Q: What does DFT (PBE) give for Ge-site Si (Si_{Ge}) in SnMg2GeO6 (R3) (substituted fraction x = 1/4) (remark: doubtful: it includes the strain energy of another functional's geometry)?
A: The substitution energy is -2.82 eV.

Q: What does DFT (r2SCAN) give for Na-site Ag (Ag_{Na}) in NaCl-type sodium iodide (substituted fraction x = 1/16) (remark: doubtful: it includes the strain energy of another functional's geometry)?
A: The substitution energy is 2.61 eV.